Calculations on monoclinic Ga2 Ge1 I8 [C2/m] with an optimally tuned hybrid with spin-orbit coupling yield a computed band gap of 3.39 eV.

With HSE06+D3, we obtain for Ga4SiSb2Te [I-42m] a computed E_g (direct) of 1.32 eV, a computed band gap in the presence of spin-orbit coupling of 0.89 eV, a theoretical density of 5.36 g/cm3 and an energy above the convex hull of competing phases of 26 meV atom⁻¹.

With r²SCAN+rVV10, we obtain for rhombohedral Hf1 Si6 Te8 [R-3] a formation enthalpy of 0.00 eV per atom.

With r2SCAN, we obtain for tetragonal Ba3 O7 Ru1 [P4/mbm] a computed band gap of 0.00 eV.

Calculations on BSb [F-43m] (no spin) with r²SCAN+rVV10 yield a formation enthalpy of 0.30 eV per atom.

Calculations on orthorhombic Nb6 Sn5 [Immm] with r2SCAN yield a volume per atom of 20.1 Å^3/atom.

With r2SCAN, we obtain for cubic Al3 N4 Ti1 [Pm-3m] a theoretical density of 4.42 g/cm3, an energy above the convex hull of competing phases of 293 meV atom⁻¹, a cohesive energy of 5.74 eV per atom and a density of states at the Fermi level of 0.17 per eV per atom.

Calculations on orthorhombic Pr1 Sn2 [Cmmm] with r2SCAN yield a volume per atom of 28.6 Å^3/atom.

With r2SCAN, we obtain for M'-type lutetium orthotantalate a G of 70 GPa and an elastic modulus (E) of 179 GPa.

Calculations on triclinic Li3 O10 Ti2 V3 [P-1] with r²SCAN+U yield a formation enthalpy of -2.72 eV per atom.

With r2SCAN, we obtain for triclinic Mo3 O36 Re1 Sc17 [P1] a formation enthalpy of -3.37 eV per atom.

Calculations on a (111) slab of monoclinic As4 O15 V2 [P21] with r2SCAN yield an E_surf of 0.53 J m-2.

Calculations on orthorhombic Bi1 O9 V3 [C2221] with DD-r²SCANH with spin-orbit coupling yield a DD-r2SCANH minimum direct gap minus fundamental gap of 0.07 eV.

Calculations on orthorhombic ordered In0.125Al0.875Ta2O6 [Fmmm] with r2SCAN yield a volume per atom of 10.9 Å^3/atom.

With a search for surface states (r²SCAN), we obtain for tetragonal Ga2 Ge1 Te1 [I-42d] (face: (1 1 0), atoms: as cut) a computed energy range of the band gap covered by surface states of 0.69 eV.

Calculations on cubic Cu28 La3 O48 Tm1 [Fm-3] with r²SCAN+U yield a formation enthalpy of -0.98 eV per atom.

Calculations on V_{O}^{×} in orthorhombic Cd1 O6 Pt1 Rh2 [Cmmm] with r2SCAN yield a M_tot(with vacancy) − M_tot(pristine) of -1.63 μ_B.

With r2SCAN, we obtain for orthorhombic Co1 Sn1 Y1 [Pnma] a highest magnetic moment on any atom of 1.66 μ_B, a saturation magnetization of 0.00 T, a magnitude of the spin polarization at the Fermi level of 0.00 % and an energy gain of the FM state over the most stable alternative spin configuration of -52 meV per magnetic atom.

With HSE06, we obtain for tetragonal Al1 Na1 Te2 [I-42d] a total magnetic moment per atom of 0.00 Bohr magnetons per atom.

With HSE06, we obtain for scheelite-type silver pertechnetate [I41/a] a computed band gap of 3.47 eV.

Calculations on V_{O}^{×} in tetragonal Ca2 Ge7 O16 [P-4b2] (O-rich) with r2SCAN yield an energy of formation of 3.87 eV.

Calculations on BaSrTi2O6 [I4mm] with r2SCAN yield a formation enthalpy of -3.42 eV per atom.

Calculations on orthorhombic Hf1 N3 Nb1 [Pnma] with HSE06 yield a computed E_g (direct) of 0.50 eV, a computed band gap in the presence of spin-orbit coupling of 0.52 eV, a theoretical density of 9.92 g/cm3 and an energy above the convex hull of competing phases of 83 meV atom⁻¹.

Calculations on a (301) slab of tetragonal Ge1 Pd8 [I4/mmm] with RPBE yield a hydrogen adsorption energy calculated with the RPBE functional of -0.38 eV.

With r2SCAN, we obtain for a (011) slab of orthorhombic Ba3 S5 Si1 [Pnma] an E_surf of 0.42 J m-2.

Calculations on monoclinic manganese(III) oxychloride [P21/m] with r²SCAN+rVV10 yield a theoretical density of 3.58 g/cm3, an energy above the convex hull of competing phases of 54 meV atom⁻¹ and a cohesive energy of 4.36 eV per atom.

With the study of a defect (r²SCAN, along one configuration coordinate), we obtain for Bi_{Si} in monoclinic Cu2 S1 Si1 Te3 Zn1 [Cm] a full width at half height of the defect luminescence band at 300 K of 0.21 eV and a Huang–Rhys parameter S of the defect center of 7.9.

Calculations on PbZn31O16S16 [C2] with r²SCANh yield a total magnetic moment per atom of 0.00 Bohr magnetons per atom.

Calculations on rock-salt ZrS [Fm-3m] with r2SCAN yield a total magnetic moment per atom of 0.00 Bohr magnetons per atom.

With r2SCAN, we obtain for He_{i} in orthorhombic magnesium silicon nitride [Pna21] an E_bind (single He interstitial) of -1.69 eV, a ΔV_rel(He_i) of 3.2 Å³ and a Δμ_tot of the cell upon incorporation of a single He atom of 0.00 μ_B.

With the study of adsorption in HSE06+D4 (starting from r²SCAN's structures), we obtain for the (110) surface of pre-perovskite PbTiO3 [I4/m] a HSE06-D4 adsorption energy of OH of 1.876 eV.

Calculations on stillwellite-type BaBAsO5 with r²SCAN+rVV10 yield a formation enthalpy of -2.44 eV per atom.